{"formula": "ZrS2I2", "case": "substitutional arsenic impurity at the sulfur site (site 2 of 2) in a sheet, 1/12 substitution", "xc": "HISS", "ionization potential [eV]": 6.37}
{"formula": "In2PdPt2Zr3Mg", "sg": "Cm, monoclinic", "case": "neutral zirconium vacancy defect (13-fold site), 27-atom simulation cell, with respect to the elemental phases", "xc": "HSE06", "remark": "doubtful: it includes the strain energy of another functional's geometry", "E_form [eV]": 3.05}
{"formula": "chalcopyrite AlCuS2", "case": "substitutional tellurium impurity at the aluminum site, 1/8 substitution", "xc": "r²SCAN", "remark": "doubtful", "M_tot per cell [μ_B]": 0.333, "largest local spin magnetic moment μ_spin [μ_B]": 0.077}
{"formula": "K3SiTe3", "sg": "C2/m", "case": "neutral Te vacancy (7-fold site), 28-atom cell, from the pure elements", "xc": "r²SCAN", "E_form [eV]": 2.25}
{"formula": "La2ScTe2S2", "sg": "I4/mmm", "case": "(100) surface, 9.5 Å film", "xc": "r²SCAN", "calculated energy gap [eV]": 0.00}
{"formula": "Hf2MoNbO8", "sg": "C222, orthorhombic", "xc": "PBEsol", "atomic volume [Å3/atom]": 13.4}
{"formula": "Al2Mg2SrN4", "sg": "Cm, monoclinic", "xc": "v2-sregTM", "median energy of optical transitions [eV]": 7.043}
{"formula": "AlGa3Au4La2", "sg": "C222, orthorhombic", "case": "substitutional palladium impurity at the gold site (site 2 of 3), 1/12 substitution", "xc": "HISS", "mean density of states in a window of roughly ±0.4 eV centred on E_F [states/eV per atom]": 0.391}
{"formula": "Al2GaY8", "sg": "P-1, triclinic", "case": "neutral gallium antisite on the aluminum site, 33-atom simulation cell, with respect to the elemental phases", "xc": "HSE06", "remark": "doubtful: it includes the strain energy of another functional's geometry", "E_form [eV]": -0.43}
{"formula": "Zr6SiSb2", "sg": "P31m", "case": "neutral Sb-on-Zr antisite (11-fold site), 27-atom cell", "xc": "r²SCAN", "remark": "doubtful: the average over energy may be far from the value at the Fermi level itself, and can even change the other way", "mean density of states in a window of roughly ±0.4 eV centred on E_F [states/eV per atom]": 0.512}
{"formula": "SnSc2MgO6", "sg": "P-3m1, trigonal", "xc": "r²SCAN", "directionally averaged hole effective mass (harmonic mean) [m_0]": 1.895}
{"formula": "FeSb2O6 (100)", "sg": "P42/mnm, tetragonal", "case": "7.0 Å thick layer", "xc": "PBEsol", "work function φ [eV]": 5.92}
{"formula": "In3N2P", "sg": "P1", "xc": "HSE06", "calculated gap between the highest occupied and lowest unoccupied levels [eV]": 0.043}
{"formula": "In5Ti2Zr", "sg": "I4/mmm, tetragonal", "xc": "PET-OMat-S (machine-learned potential)", "remark": "without LO-TO splitting", "highest optical phonon frequency at Γ [cm^-1]": 233}
{"formula": "CuSrBaO3", "sg": "C2/c, monoclinic", "xc": "r²SCAN", "atomic volume [Å3/atom]": 15.8}
{"formula": "PtPdSi2", "sg": "Pmn21, orthorhombic", "xc": "r²SCAN", "polycrystalline shear wave velocity [km s⁻¹]": 2.775, "θ_D from elastic constants [K]": 375.4}